Computed values

## CHCC_ads → CH_ads + C2_ads on ScSi(010) (Sc/Si-term., c < a < b)
optB88-vdW//rev-vdW-DF2 results
remark: not checked against measurements
reaction energy relative to isolated adsorbed species, without coadsorbate interactions: 0.27 eV

## amorphous In2O3, O atom (bonded to 3 In; 3.06 Å from the defect) at an O vacancy (charge +2; the missing O was bonded to 4 In; nearest metals In at 2.5 Å, In at 2.5 Å, In at 2.5 Å, In at 2.7 Å and In at 3.5 Å)
r²SCAN results
remark: such values missed their lab check; a learned potential made the glass
¹⁷O QCC (C_Q): 5.70 MHz
asymmetry parameter η of the electric field gradient tensor: 0.46

## rutile SnO2 in P42/mnm, complex of N replacing O and Zn replacing Sn (N_O–Zn_Sn), charge -2, spin 1/2, about C2v symmetry, nucleus: Sn with 6 O at 2.02 to 2.07 Å, 4.72 Å from the atom with the most spin
r²SCAN on HSE06 geometries results
N↑ − N↓ in the atom's Voronoi cell: -0.001 electrons

## amorphous oxide of In and Ga in the atomic ratio 1:5, O atom (bonded to 1 In and 3 Ga at 1.87 to 2.60 Å), non-defective cell, melt-quench realization 6
HSE06 on r²SCAN geometries results
remark: such values missed their lab check; a learned potential made the glass
¹⁷O QCC (C_Q): 5.41 MHz

## amorphous phase of In-Ga-Zn-O with 1:2:1 cation stoichiometry, Zn atom (bonded to 5 O; 3.99 Å from the defect) at interstitial H (charge +1; as a hydroxyl; nearest metals Ga at 2.5 Å, Ga at 2.5 Å, Zn at 2.9 Å, In at 3.0 Å and In at 4.0 Å)
HSE06 on r²SCAN geometries results
remark: such values missed their lab check; a learned potential made the glass; includes a lasting rearrangement of the glass
⁶⁷Zn C_Q: 15.2 MHz

## amorphous oxide of In and Zn in the atomic ratio 1:3, Zn atom (bonded to 5 O; 3.81 Å from the defect) at interstitial H (charge -1; as H on metal; nearest metals Zn at 1.6 Å, In at 1.9 Å, Zn at 2.7 Å, Zn at 3.0 Å and Zn at 3.1 Å)
r²SCAN results
remark: not checked against measurements; a learned potential made the glass; usually not the lowest form at this charge; without the cell's charged background, about 0.2 eV higher per unit of positive charge; with the core hole its sign may differ
initial-state Zn 1s binding energy relative to the average for zinc in the defect-free film: 0.04 eV
initial-state Zn 1s core-level binding energy shift relative to the same atom in the defect-free structure: 0.08 eV

## amorphous phase of In-Ga-Zn-O with 1:1:4 cation stoichiometry, In atom (with a share of the trapped electrons; neighbours O at 2.16, 2.20, 2.29, 2.40 and 2.55 Å; nearest metal Zn at 2.65 Å; 5.23 Å from the defect) at interstitial H (charge -1; as a hydroxyl; nearest metals Ga at 2.4 Å, Ga at 2.6 Å, Ga at 2.6 Å, Zn at 2.7 Å and Zn at 2.8 Å)
r²SCAN ΔSCF results
remark: not checked against measurements; a learned potential made the glass; it may ionize in a larger cell; metals trap two of the electrons, and in HSE06 such forms are almost never as stable as charge +1; includes a lasting rearrangement of the glass; without the cell's charged background, about 0.2 eV higher per unit of positive charge
In 3d chemical shift in binding energy, referenced to the average of all In sites in the defect-free film: -0.74 eV

## an extra Pd atom in amorphous ZrB2, relaxed from the largest voids, mean over sites
r²SCAN results
remark: not checked against measurements; a learned potential made the glass
dissolution energy relative to bulk Pd: -0.38 eV

## Au in Fm-3m, one boron atom captured by a single vacancy, 5 gold atoms adjacent to B, counting the energy to form the vacancy, referenced to rhombohedral α-boron
r²SCAN results
remark: not checked against measurements
solution energy E_sol excluding zero-point energy: 2.15 eV

## Ni3Al in Pm-3m, migration of the Br interstitial, kick-out path with Br replacing Ni, in 1 bar Br2, treated as a dilute solid solution with no compound precipitation
PBEsol + harmonic transition-state theory on rescaled r²SCAN geometries and vibrations results
remark: not checked against measurements; run without spin, though r2SCAN would give the crystal moments; the small cell strains the interstitial, raising its energy; the small cell strains the saddle, raising its energy
log10 permeability in atoms/(m·s) at 100 °C: -64.2
log10 permeability in atoms/(m·s) at 400 °C: -27.9
log10 permeability in atoms/(m·s) at 800 °C: -11.0

## wurtzite AlN in P63mc, Y on Al's site next to Zr on Al's site, charge -1, spin 1, about Cs symmetry, nucleus: Al with 4 N at 1.86 to 1.94 Å, 3.31 Å from the atom with the most spin
PBEsol on HSE06 geometries results
remark: sensitive to the k-mesh; the isotropic part lacks core polarization
isotropic hyperfine parameter a for ²⁷Al: 6.13 MHz
²⁷Al dipolar hyperfine coupling b (A_∥ = a_iso + 2b): 0.34 MHz

## amorphous oxide of Ga and Zn in the atomic ratio 1:2, O atom (neighbours Ga at 1.92 Å (which has 4 O), Zn at 1.99 Å (4 O), Zn at 2.00 Å (4 O), Zn at 2.01 Å (4 O)), undefected host, quenched structure no. 7, broadening width 1 eV, energies corrected to reproduce the experimental peak in ZnO
r²SCAN with a full core hole results
remark: such values missed their lab check; a learned potential made the glass
O K-edge onset energy (σ = 0.25 Mb): 532.50 eV
centre of gravity of the oxygen K-edge X-ray absorption spectrum over 528–548 eV: 538.85 eV
O K-edge NEXAFS peak position (1st of 3): 534.5 eV
O K-edge XAS peak position (peak 2 of 3): 537.2 eV
O K-edge photoabsorption peak location (no. 3 of 3): 540.7 eV

## otherwise H-covered Si0.25Ge0.75(001)-2×1, strained to the lattice of Si (−3.0%), reaction Ge2H6(g) → GeH3* + GeH3* (dissociative adsorption) at the two atoms of one dimer (bare Si and bare Si), 2.36 nm² cell
rev-vdW-DF2//r²SCAN+rVV10 results
remark: r2SCAN+rVV10 missed its lab check on barriers; a lower path may exist; one random arrangement of the alloy
E_a from the adsorbed state: 0.62 eV
apparent activation energy (TS relative to the separated reactants): 0.12 eV
E_a,rev: 2.46 eV
E_a,overall (largest energy increase from any state to a later one): 0.62 eV

## (100)-oriented Si0.5Ge0.5 in the 2×1 dimer reconstruction with one chemisorbed H at every dimer atom, surface Si atom (bonded to 2 Si and Ge, and to Al of the adsorbate; 0.1 Å below the adsorbate-free surface's top heavy atom) beside the adsorbed product of the step Si-H* + AlCl3 → Si-AlCl2* + HCl, adsorbed at a surface density of 0.82 × 10¹⁴ per cm²
r²SCAN on r²SCAN+rVV10 geometries results
remark: one random arrangement of the alloy; the product may have lower forms
Q_Bader of Si (ground state): -0.53 e
Si Bader charge (core-hole state, incl. hole charge): -1.43 e

## interstitial hydrogen near the 4H-SiC(0001)/Al2O3 interface, 2.5 Å into the 4H-SiC from interface 2, the C face, (000-1), of 4H-SiC against Al2O3, bonded to 1 C + 1 Si at charge +1, bonded to 1 C at charge -1
r²SCAN results
remark: one site in one model; the same calculation in HSE06 missed its lab check
thermodynamic transition level ε(+1/-1) relative to the 4H-SiC valence band maximum: 1.52 eV

## low quartz (SiO2), complex of C replacing Si and Hf replacing Si (C_Si–Hf_Si), charge +1, spin 1/2, about C1 symmetry, nucleus: Si with 4 O at 1.60 to 1.62 Å, 3.38 Å from the atom with the most spin
PBEsol on HSE06 geometries results
remark: the isotropic part lacks core polarization
isotropic ²⁹Si hyperfine parameter A_iso: 1.33 MHz
silicon-29 dipolar hyperfine coupling constant (A∥ − A_iso)/2: -0.60 MHz

## pristine iridium (111) substrate, Cl atom (bonded to 2 Ir of the surface) of the adsorbed product of the step MoCl4* → MoCl3* + Cl* (earlier: MoCl5 dissociates at its bond to Cl), adsorbed at a surface density of 0.98 × 10¹⁴ per cm²
RPBE ΔSCF on r²SCAN+rVV10 geometries results
remark: not checked against measurements; the product may have lower forms
Cl 2p3/2 binding energy shift relative to Cl bonded to H in gas-phase HCl (work function of the adsorbate-free surface added): -3.85 eV

## surface reaction MoCl5* → MoCl4* + Cl* on silicon-terminated Mo3Si(110) precovered with 3.0 N(CH3)2/nm², 1.35 nm² of surface per periodic cell
rev-vdW-DF2 results
remark: the layer rearranges into a higher form than its reference, and a lower one may exist
length of the breaking Mo-Cl bond in the transition state: 3.15 Å
abs(ν_imag) at the TS, rigid slab: 69 cm⁻¹
net Bader charge of the adsorbate at the transition state: -1.58 e
ZPE correction to E_a,fwd: -0.01 eV

## alpha-Ge, complex of Bi at a substitutional site and P at a substitutional site (Bi_Ge–P_Ge), net magnetization 1 μB (q = +1), 0 μB (q = 0)
HISS results
remark: one charge is never the lowest (negative U); it has rearranged away from the named sites; such values missed their lab check
Franck–Condon energy E_FC in final charge state +1, from the ground-state geometry of initial charge state 0: 0.68 eV
Franck–Condon energy E_FC in final charge state 0, from the ground-state geometry of initial charge state +1: 0.42 eV

## single Ni atom adsorbed on Cu(110) at a biaxial strain of −1.5%
transition-state theory on r²SCAN+rVV10 results
remark: not checked against measurements; the prefactor is assumed, and may be tenfold off
surface exchange rate per path for the adatom at 25 °C: 7.8e+07 s⁻¹
surface exchange rate per path for the adatom at 100 °C: 7.2e+08 s⁻¹
surface exchange rate per path for the adatom at 250 °C: 9.1e+09 s⁻¹
surface exchange rate per path for the adatom at 400 °C: 3.7e+10 s⁻¹

## monoclinic HfO2, complex of F replacing O and Sc replacing Hf (F_O–Sc_Hf), S = 1/2 center of charge +1 and roughly C1 symmetry, on the O site coordinated by 3 Hf at 2.08 Å on average
r²SCAN on HSE06 geometries results
total spin population on the F atoms: 0.01 electrons
total spin population on the Hf atoms: -0.04 electrons
total spin population on the O atoms: 1.05 electrons
total spin population on the Sc atoms: -0.01 electrons

## InGaZnO4 in non-crystalline form, reaction In-O + HBr → In-Br + H-O of one molecule with one In-O bond, site: 2.19 Å In–O bond (typical), attacked In CN 6 (O), leaving O with 4 In neighbours at 108°, 112° and 139° to the bond, empty glass before the molecule comes
r²SCAN+rVV10 results
remark: a learned potential made the glass
Bader effective charge of the In being attacked: 1.96 e
QTAIM charge of the leaving O atom: -1.28 e

## HfN in Fm-3m, Cd on Hf's site
r²SCAN results
Bader charge on Cd: 1.08 e
μ(Cd): 0 Bohr magnetons
relaxation volume ΔV_rel: 3.3 Å³
minimum Cd-N distance: 2.34 Å

## CF2 adsorbed on a free monolayer of MoSe2, coverage 0.66 per nm², intact
ωB97M-V//r²SCAN+rVV10 results
remark: not checked against measurements
E_ads (negative for stable adsorption): -0.15 eV

## the reaction Ti(N(CH3)2)2Cl2* → Ti(N(CH3)2)2Cl* + Cl* on Al-terminated γ-TiAl(110) precovered with 5.8 C2H5 per nm², 1.37 nm² cell
rev-vdW-DF2 results
remark: the barrier may be too high, as the path starts above the reactants' lowest state; the surface itself rearranges; the program warned about an electronic state; the layer rearranges into a higher form than its reference, and a lower one may exist; may include a further rebuilding of the surface
length of the breaking Ti-Cl bond in the transition state: 3.35 Å
abs(ν_imag) at the TS, rigid slab: 33 cm⁻¹
net Bader charge of the adsorbate at the transition state: -0.26 e
ZPE correction to E_a,fwd: 0.02 eV

## gaseous HfCl2(NMe2), name: dichloro(dimethylamido)hafnium
binary-encounter-Bethe (BEB) theory on G0W0 levels//ωB97X-D3(BJ) results
remark: not checked against measurements
k_ion (Maxwellian electrons, k_BT = 2 eV): 9.2e-16 m³/s
k_ion (Maxwellian electrons, k_BT = 3 eV): 5.7e-15 m³/s
k_ion (Maxwellian electrons, k_BT = 5 eV): 3.2e-14 m³/s
k_ion (Maxwellian electrons, k_BT = 10 eV): 1.5e-13 m³/s

## HfZrO4 in Pc, complex of La replacing Hf and the O vacancy (La_Hf–V_O), polar orthorhombic polymorph, (001) planes occupied alternately by hafnium and zirconium, defect of net charge +1 at the oxygen position 2.04 to 2.13 Å from 2 Hf and 2.17 Å from 1 Zr
r²SCAN results
remark: such values missed their lab check
O 1s binding energy shift relative to defect-free bulk in the initial-state approximation (single atom 2.4 Å from the defect centre): -0.02 eV
O 1s binding energy shift from the defect-free crystal in the initial-state approximation, for one atom 2.5 Å from the defect centre (lower value of 2 site types at this distance): 0.01 eV
initial-state chemical shift of the oxygen 1s binding energy, referenced to the perfect lattice, for the atom with the higher value of 2 distinct kinds lying 2.5 Å from the centre of the defect: 0.53 eV
O 1s binding energy shift relative to defect-free bulk in the initial-state approximation (single atom 2.7 Å from the defect centre): -0.09 eV
O 1s binding energy shift relative to defect-free bulk in the initial-state approximation (single atom 2.8 Å from the defect centre): -0.01 eV
O 1s binding energy shift relative to defect-free bulk in the initial-state approximation (single atom 2.9 Å from the defect centre): 0.34 eV

## chd adsorbed on Rh(111) precovered with 2.5 Me-amd per nm², 1.57 nm² cell, Me-amd: N,N'-dimethylacetamidinate, chd: 1,3-cyclohexadiene
optB88-vdW//rev-vdW-DF2 results
remark: the same calculation in rev-vdW-DF2 missed its lab check on clean surfaces; the clean surface's cell may differ in width
adsorption energy relative to that on the clean surface (positive = destabilized): 0.64 eV

## InGaZnO4:Ge (R3m, 11.1% substitution on the Zn site, [Ge] = 1.4×10²¹ cm⁻³), crystal with separate Ga and Zn layers, neutral dopants in a periodic supercell, undoped r2SCAN lattice parameters, C_s site symmetry, without SOC
HSE06 on r²SCAN geometries results
remark: not checked against measurements
ΔE on doping of the lowest split VBM level: -0.602 eV
weight of the lowest split VBM level in the spectral function: 9 %
doping-induced shift of the second-lowest sublevel of the split valence band edge: -0.156 eV
spectral weight of the second-lowest sublevel of the split valence band edge: 64 %

## bromellite (BeO), Li replacing Be (Li_Be), net magnetization 2 μB (q = +1), 1 μB (q = 0)
r²SCAN results
remark: one charge would lose its carrier to a band; depends on the cell's size; from an extrapolated curve; such values missed their lab check
Franck–Condon energy E_FC in final charge state +1, from the ground-state geometry of initial charge state 0: 0.40 eV
Huang–Rhys factor S for relaxation in charge state +1 from the geometry of charge state 0: 3.4

## hydroxylated anatase TiO2(001), with 4.7 terminal OH per nm², surface O atom (bonded to H and 2 Ti; 1.3 Å below the adsorbate-free surface's top heavy atom) beside intact adsorbed Si(nPr)Cl3, coverage 0.78 per nm²
r²SCAN+rVV10 results
remark: the real surface's full reconstruction is left out
oxygen–hydrogen bond length: 0.97 Å
smallest bonded O–Ti distance: 1.91 Å
largest bond length d(O–Ti): 2.15 Å

## antipolar orthorhombic (Pbca) HfO2 with Pr on 6.25% of the cation sites and compensating vacancies on 1.56% of the O sites, stress-free, one quasi-random Hf30Pr2O63 cell
r²SCAN+rVV10 results
remark: not checked against measurements
shortest pseudocubic lattice parameter: 5.035 Å
intermediate edge length of the pseudocubic cell: 5.087 Å
longest pseudocubic lattice parameter: 5.246 Å